Task: estimate the AM05 result for K2NiF4-type Ca2SiO4 (I4/mmm).
Answer: lowest optical-branch frequency at the BZ center (negative for an imaginary mode) 191.2 cm-1, relative permittivity ε_r (electronic contribution, averaged over directions) 3.778, isotropically averaged refractive index n(λ → ∞) 1.944 and optical birefringence (extraordinary minus ordinary) 0.008
In experiments on Ca2SiO4 (β (larnite), P21/c), the refractive index is 1.715 (at 589 nm). In experiments on Ca2SiO4 (β, P21/c), the size of the birefringence is 0.016.